Q: What does PET-MAD-S 1.6+D3(BJ) (machine-learned potential) give for a Cl-on-Se substitution (ClSe) in ZrHfS₃Se (#156) (1 in 4)?
A: The substitution energy E_sub is -1.12 eV.

Q: What does DFT-PBEsol give for neutral antisite Ni on the Zr sublattice (NiZr) in cubic Laves phase ZrNi₂ (24-atom cell, Ni-rich)?
A: The defect formation energy is -1.68 eV.

Q: What does GFN1-xTB (tight binding) give for a two-dimensional (2D) nanosheet of Mo₄S₆TeSe?
A: The computed band gap Eg is 1.28 eV.

Q: What does rev-vdW-DF2 give for a Ti-on-Nb substitution (TiNb) in NbWSe₃Te (#156) (1 in 4) (remark: doubtful: it includes the strain energy of another functional's geometry)?
A: The substitution energy E_sub is -0.51 eV.

Q: What does DFT-PBEsol give for a neutral La vacancy defect (VLa) in MgLaGa (#157) (27-atom cell, from the pure elements)?
A: The defect formation energy is 2.97 eV.

Task: estimate the DFT-r2SCAN result for silver tantalate (#167).
Answer: computed band gap Eg 2.12 eV

Q: What does PBE+D3(BJ) give for a sheet of BiSbSe3 (R3m) (3 layers)?
A: The energy of cleavage is 0.42 J/m².

Q: What does DFT-PBE give for a neutral Si vacancy defect (VSi) in beta-silicon nitride (28-atom cell, N-rich) (remark: doubtful)?
A: The defect formation energy is 8.72 eV.

Q: What does r²SCAN+D4 give for a two-dimensional (2D) nanosheet of 3R-gallium selenide (2 layers)?
A: The me* is 0.15 m_0.

Q: What does PBE0@PBE give for silicon carbide (#160) (under +2% of biaxial strain in the (111) plane)?
A: The computed widest DOS gap near the Fermi level EF is 2.754 eV and the computed electronic gap between occupied and empty levels is 2.754 eV.
Measurements on unstrained SiC (6H, P63mc) find a band gap of 2.9 eV (300 K, indirect).

Task: estimate the DFT-PBEsol result for the (010) surface of Lu₂AlGaB₈ (#38) (9.2 Å film).
Answer: DOS near EF (about ±0.2 eV) 0.343 states/eV per atom

Task: estimate the SCAN result for neutral interstitial O (Oᵢ) in Rb₂SbCl₆ (#225) (36-atom cell, from the pure elements) (remark: doubtful: it includes the strain energy of another functional's geometry).
Answer: defect formation energy 0.12 eV